Task: estimate the PBE0-D3(BJ) on r²SCAN+rVV10 geometries result for the reaction La-O + H2 → La-H + H-O of one molecule with one La-O bond in amorphous phase of LaAlO3 (a single bond of length 2.79 Å selected for low TS energy, target La bound to 6 O, departing O bound to 4 La at 87°, 127° and 130° from the bond) (remark: barely checked against measurements; a learned potential made the glass; probably about 0.2 eV too low, to judge by coupled cluster on molecules; the search is unsure in glasses with a metal; the attacked bond doesn't fully break).
Answer: energy of the activated complex relative to the free gas and the bare glass 0.22 eV and activation barrier ΔE‡ referenced to the molecule's most stable precursor state at the bond 0.29 eV

Q: What does ωB97X-D3(BJ) give for gaseous Pt((CH3)3CNH)(MeCp)(CH3)2?
A: The permanent dipole moment is 2.52 D.

Task: estimate the LAK on r²SCAN geometries result for a Ga atom (bonded to 4 O; 3.03 Å from the defect) at interstitial H (charge -1; as a hydroxyl; nearest metals Ga at 2.5 Å, Zn at 2.5 Å, In at 3.0 Å, In at 3.0 Å and Ga at 3.0 Å) in amorphous InGaZnO_x (In/Ga/Zn molar ratio 1/3/6) (remark: such values missed their lab check; a learned potential made the glass; it may ionize in a larger cell; metals trap two of the electrons, and in HSE06 such forms are almost never as stable as charge +1).
Answer: gallium-71 quadrupolar coupling C_Q 17.2 MHz

Task: estimate the TASK result for an N vacancy near the interface of h-BN on monolayer WSe2 (5.1 Å into the h-BN from interface 1, at a site bonded to 3 B) (remark: one site in one model; one charge is only metastable; includes a wider rearrangement of the stack; the same calculation in HSE06 missed its lab check).
Answer: +1/0 transition energy above the valence-band top of single-layer WSe2 1.72 eV

Task: estimate the HSE06 on r²SCAN geometries result for a Zn atom (bonded to 4 O; 3.20 Å from the defect) at an O vacancy (charge 0; the missing O was bonded to 2 In and 1 Zn; nearest metals Zn at 1.2 Å, In at 1.9 Å, In at 2.1 Å, Zn at 3.2 Å and Zn at 3.4 Å) in amorphous InZnO_x (In/Zn = 1/3) (remark: such values missed their lab check; a learned potential made the glass).
Answer: ⁶⁷Zn quadrupolar coupling constant C_Q -26.7 MHz

Q: What does rev-vdW-DF2 give for the reaction SiH3N(CH3)2* → N(CH3)2* + SiH3* on Si-terminated MnP-type RhSi(011) (axes b < a < c) precovered with 10.1 F per nm² (periodic surface cell of 1.58 square nanometres) (remark: this method missed its lab check on clean surfaces' barriers; the layer has a lower arrangement that the search missed; the barrier may be far too high, as the path may not begin at the reactant's lowest pose; the surface itself rearranges; counts from the reactant's rearranged layer; the top may be too high, as its layer is in a higher form than the reactant's; may include a further rebuilding of the surface; any barrier to entering the layer is left out; only an estimate, as no saddle converged; further bonds break past the saddle)?
A: The transition-state energy referenced to the vapour-phase reactant is -0.65 eV.

Task: estimate the r²SCAN+rVV10 result for P21/c HfO2 with 12.5% Y on the cation sublattice, 3.12% compensating vacancies on the O sublattice and sequential dopant filling of adjacent (010) cation planes (indexed in the polar cell) (Hf28Y4O62 supercell, cell shape and volume relaxed to zero stress).
Answer: density 9.435 g/cc and effective polar phonon frequency 335 cm-1

Task: estimate the TASK on r²SCAN geometries result for heavily carbon-doped AlSb (F-43m, 1.1×10²¹ dopant atoms/cm³ on 6.25% of the aluminum sites) (periodic impurity array (q = 0), undoped r2SCAN+rVV10 latt. params., w/o SOC) (remark: not checked against measurements).
Answer: calculated ΔE_g on doping (host-like band edges) -0.082 eV

Task: estimate the HISS result for Si_2O≡Si dangling bond near the Si(001)/HfO2 interface (0.6 Å into the Si from interface 2, the lower (001) face of Si against HfO2, total charge -1, reaction: Si-H → bare Si + H in a nearby bond) (remark: one path at one site in one model; a carrier stays in the bands, so the reacting atoms have another charge; the same calculation in HSE06 missed its lab check).
Answer: ΔE‡ (forward) 2.92 eV, reverse activation energy 0.61 eV and ΔE = E_final − E_initial 2.31 eV

Task: estimate the HISS result for V_O with added N near the a-La2O3/a-SiO2 interface (depth in a-La2O3 = 1.8 Å, relative to interface 1) (remark: one site in one model; the defect moves or rebonds away from this site; a lower structure may be missing; includes a wider rearrangement of the stack; not checked against measurements).
Answer: energy gain on capture of a free N atom (positive if bound) without change of the charge state +2 2.33 eV

Task: estimate the HSE06 on r²SCAN+rVV10 geometries result for Ca- and Nb-codoped o-HfO2 (Pca2₁), Ca at 3.12% and Nb at 6.25% of the cation sublattice (0 GPa, one Hf29Nb2CaO64 quasirandom supercell, spatially uniform +P to −P switching, tetragonal pathway) (remark: not checked against measurements).
Answer: polarization reversal barrier 63.4 meV per formula unit

Q: What does r2SCAN meta-GGA give for an O atom (bonded to 3 Ga; 2.67 Å from the defect) at an O vacancy with one H 3.0 Å away (charge -1; as H on metal; the missing O was bonded to 2 Ga and 2 Zn; the metals nearest to the vacant site are Ga at 1.1 Å, Ga at 1.7 Å, Zn at 2.5 Å, Ga at 3.2 Å and Zn at 3.4 Å) in amorphous GaZnO_x (Ga/Zn = 2/1) (remark: such values missed their lab check; a learned potential made the glass; metals trap two of the electrons; includes a lasting rearrangement of the glass)?
A: The oxygen-17 quadrupolar coupling C_Q is 6.19 MHz and the electric-field-gradient (EFG) asymmetry η is 0.12.

Q: What does HSE06 hybrid DFT give for Cr on Si's site in Si2N2O [Cmc21] (charge 0, spin 1, about C1 symmetry, nucleus: Si with 1 O at 1.62 Å and 3 N at 1.71 to 1.73 Å, 2.98 Å from the atom with the most spin, mean of 3 alike) (remark: the isotropic part lacks core polarization)?
A: The ²⁹Si A-tensor principal component of least magnitude is -8.78 MHz, the ²⁹Si principal hyperfine coupling constant (intermediate in magnitude) is -9.02 MHz and the largest-magnitude principal component of A(²⁹Si) is -11.9 MHz.

Task: estimate the PBE0-D3(BJ) on r²SCAN+rVV10 geometries result for the reaction Si-N + HBr → Si-Br + H-N of one molecule with one Si-N bond in amorphous phase of Si4O5N2 (breaking one 1.62 Å bond, chosen for its low saddle-point energy, between an attacked Si with 4 N ligands and a leaving N linking 2 Si at an angle of 142°) (remark: a learned potential made the glass; the attacked bond doesn't fully break).
Answer: calculated zone-center band gap of the reacted supercell 6.13 eV

Q: What does ωB97M-V/SMD//B3LYP-D4 with no outer waters give for aqueous [CuF(H2O)5]²⁺ (octahedral, triplet)?
A: The E_HOMO is -12.672 eV, the lowest unoccupied molecular orbital (LUMO) energy (state may be diffuse) is -3.811 eV, the gas-to-solution transfer energy (continuum solvent model) is -1018.0 kJ mol⁻¹ and the dipole moment about the center of mass is 10.07 D.

Task: estimate the r2SCAN meta-GGA result for an O atom (bonded to 2 In and 2 Ga; 3.08 Å from the defect) at an O vacancy (charge 0; the missing O was bonded to 1 In, 2 Ga and 1 Zn; nearest metals Ga at 1.6 Å, Ga at 1.6 Å, In at 2.2 Å, Zn at 2.4 Å and In at 3.7 Å) in amorphous InGaZnO_x (In/Ga/Zn molar ratio 2/1/1) (remark: such values missed their lab check; a learned potential made the glass).
Answer: oxygen-17 quadrupolar coupling C_Q -3.05 MHz and electric-field-gradient (EFG) asymmetry η 0.56

Task: estimate the r²SCAN-D4/SMD//B3LYP-D4 result for oxidation of the Si-H bond of SiH2(SiH3)-H by H2O2 in F⁻-containing aqueous solution, SiH2(SiH3)-H modelling Si (nonconcerted oxidation, 3 additional explicit H₂O, 1 M preformed etchant complex) (remark: this method missed its lab check).
Answer: Gibbs energy of activation at 25 °C taken as the largest increase from the reactants or any preceding minimum 81.3 kJ mol⁻¹ and log10(k_Eyring/s⁻¹) per bond at 25 °C with 1 mol/L pre-associated etchant -1.4

Q: What does TASK give for As on Ga's site near the interface of Al2O3 on As-terminated In0.5Ga0.5As(001) (5.4 Å into the In0.5Ga0.5As from interface 2, the lower As-terminated (001) face of In0.5Ga0.5As against Al2O3, at a site bonded to 4 As) (remark: one site in one model; shallow levels aren't counted)?
A: The preferred charge state in the p-type limit (Fermi level at the In0.5Ga0.5As VBM) is 1 e and the most stable defect charge when the Fermi energy is at the bottom of the In0.5Ga0.5As conduction band is 0.00 e.

Task: estimate the rev-vdW-DF2 result for the band of the rock of CH3 bonded to Pt (mixed with the bend of CH bonded to two C and Pt; 5 modes per cell) at the reacting site after the step Pt(MeCp)Me3 → Pt(MeCp)Me2* + Me* on bare Ir(111) (1.0 nm² cell) (remark: such values missed their lab check in r2SCAN+rVV10; other bonds also changed, which the equation doesn't show; the product may have lower forms).
Answer: intensity-weighted mean harmonic frequency 787 cm-1

Task: estimate the PBEsol on HSE06 geometries result for Os_{Ga} in zincblende gallium(III) arsenide [F-43m] (charge 0, spin 1/2, about C3v symmetry, nucleus: As with 4 Ga at 2.45 Å, 6.12 Å from the atom with the most spin, mean of 3 alike) (remark: sensitive to the k-mesh; rough, as it's sensitive to the k-mesh).
Answer: C_Q(⁷⁵As) 9.98 MHz

Task: estimate the r2SCAN meta-GGA result for interstitial O next to interstitial O in hexagonal La2O3 [P-3m1] (charge -2, on the O site with 6 La at 2.73 Å).
Answer: net Bader charge of one lanthanum atom located 6.9 Å from the centre of the defect 2.06 e

Task: estimate the r2SCAN meta-GGA result for an O atom (neighbours Ga at 1.82 Å (which has 5 O), Zn at 1.90 Å (4 O), In at 2.12 Å (6 O); 4.23 Å from the defect) at an O vacancy holding one H (charge 0; as H on metal; the missing O was bonded to 3 Ga and 1 Zn; nearest metals Ga at 1.7 Å, Ga at 1.9 Å, Ga at 2.5 Å, Zn at 2.7 Å and Ga at 3.6 Å) in amorphous InGaZnO_x (In/Ga/Zn molar ratio 1/4/1) (remark: not checked against measurements; a learned potential made the glass; it may ionize in a larger cell; this form is never the stable one in HSE06).
Answer: ¹⁷O isotropic hyperfine coupling constant -82.0 MHz, ¹⁷O hyperfine principal value (smallest in magnitude) -73.0 MHz, ¹⁷O hyperfine coupling A_yy (intermediate-magnitude principal value) -73.0 MHz and principal ¹⁷O HFCC (largest in magnitude) -101 MHz

Q: What does binary-encounter-Bethe (BEB) theory on G0W0 levels//ωB97X-D3(BJ) give for gaseous SnF2(NH2)2 (name: diamidodifluorotin) (remark: not checked against measurements)?
A: The electron collisional ionisation rate coefficient in a Maxwellian plasma with kT_e = 2 eV is 1.3e-16 m³/s, the electron collisional ionisation rate coefficient in a Maxwellian plasma with kT_e = 3 eV is 1.3e-15 m³/s, the electron collisional ionisation rate coefficient in a Maxwellian plasma with kT_e = 5 eV is 1e-14 m³/s and the electron collisional ionisation rate coefficient in a Maxwellian plasma with kT_e = 10 eV is 6.1e-14 m³/s.

Task: estimate the DFT (PBEsol) result for Ru substituting for Ni at the coincidence interface of NiAl(110) with Ta-terminated WC-type TaN(0001) (one solute atom per 1.51 nm², matched at 13:20 surface cells, rotated by 16.1°, TaN strained by 1.5% and -0.6%) (remark: not checked against measurements; an idealized interface, with no sites tried inside the TaN).
Answer: lowest segregation energy, referenced to a substitutional site in bulk NiAl (negative values favour segregation) -0.20 eV

Q: What does DFT (PBEsol) give for the P_{Se}-Nb_{W} associate in 2H-tungsten(IV) selenide [P6_3/mmc] (2H polytype, at the measured lattice, charge 0, Cs symmetry, local vibrational mode: the 2nd highest of 3)?
A: The vibrational frequency in the harmonic approximation is 355 cm-1.

Q: What does r²SCAN+rVV10 give for an O atom (bonded to Ru, and to Pt of the surface; one of 3 alike) of intact adsorbed RuO4 on clean Pt(111) (surface coverage 0.94 nm⁻²)?
A: The O-Ru bond distance is 1.79 Å, the distance from adsorbate O to the bonded surface Pt atom is 2.02 Å and the height h above the top non-H atom of the adsorbate-free slab is 2.1 Å.

Task: estimate the RPBE//r²SCAN+rVV10 result for the reaction N2H4(g) + H* → N2H3* + H2(g) (exchange with a surface group; the molecule's H atom bonds to the surface group's H atom, and the rest of the molecule stays on the surface) at a surface Ga atom on otherwise clean GaN(10-10) surface (1.32 nm² simulation cell) (remark: not checked against measurements).
Answer: reaction energy ΔE, separated reactants → separated products 0.03 eV, reaction energy ΔE, separated reactants → separated products, at the most favorable site found -0.59 eV, energy of reaction from isolated reactants to adsorbed products, before any product desorbs 0.06 eV and desorption energy of the volatile product -0.03 eV

Q: What does r²SCAN+rVV10 give for the removal of one surface atom as NF3(g) on initially bare cubic TaN(100), after adsorbing 10.4 F per nm² (0.77 nm² cell) (remark: not checked against measurements; an upper bound; r2SCAN+rVV10's magnetism here may be an artefact; the starting surface has a lower form)?
A: The removal energy at the easiest site found, with any ligands taken from the surface is 14.26 eV.

Task: estimate the HSE06 hybrid DFT result for a substitutional chlorine impurity (Cl_O) in an amorphous oxide of Ga and Zn in the atomic ratio 1:5 (remark: a learned potential made the glass; not checked against measurements).
Answer: σ(ΔE_rxn) over sites for filling V_O from ½Cl2 (q = +2 → +1, E_F = E_C) 0.72 eV

Task: estimate the r²SCAN+rVV10 result for the band of the C-H stretch of CH3 bonded to N (mixed with the symmetric C-H stretch of CH3 bonded to Si; 2 modes per cell) at the reacting site after the step SiMe3(NMe2) → SiMe3* + NMe2* on clean Cu(111) (slab model with a cell area of 0.9 nm²) (remark: such values missed their lab check in r2SCAN+rVV10; the product may have lower forms).
Answer: intensity-weighted mean harmonic frequency 2973 cm-1, anharmonic frequency (Morse estimate) 2827 cm-1 and harmonic wavenumber after deuteration (H → D) 2194 cm-1

Q: What does PBEsol ΔSCF on r²SCAN+rVV10 geometries give for a C atom (in C8H21N3Ta; bonded to 2 H, N and C; one of 2 alike) of the adsorbed product of the step N-Ta(NtBu)(NEt2)2* + NH3 → N-Ta(NtBu)(NH2)(NEt2)* + HNEt2 (earlier: Ta(NtBu)(NEt2)3 binds at N-H and loses NEt2 as HNEt2) on NH2/NH-terminated β-Si3N4(0001) with 6.0 NH2 nm⁻² and 6.0 NH nm⁻² (surface coverage 0.67 nm⁻²) (remark: its lab check passed, but had no case like this; the product may have lower forms)?
A: The C 1s BE (vs. E_vac of the adsorbate-free surface, one-point calibration to experiment) is 290.09 eV.

Q: What does r2SCAN meta-GGA give for a Zn atom (with a share of the trapped electrons; neighbours O at 1.95 and 2.00 Å; nearest metal Zn at 2.37 Å; 4.43 Å from the defect) at interstitial H (charge -1; as a hydroxyl; nearest metals Zn at 2.4 Å, Zn at 2.5 Å, Zn at 2.7 Å, Zn at 2.8 Å and Zn at 2.8 Å) in amorphous InZnO_x (In/Zn = 1/5) (remark: not checked against measurements; a learned potential made the glass; it may ionize in a larger cell; metals trap two of the electrons, and in HSE06 such forms are almost never as stable as charge +1; without the cell's charged background, about 0.2 eV higher per unit of positive charge; with the core hole its sign may differ)?
A: The initial-state chemical shift of the Zn 1s binding energy from its mean in the defect-free film is 0.93 eV and the initial-state Zn 1s core-level shift (CLS) from the same atom's binding energy in the pristine structure is 0.42 eV.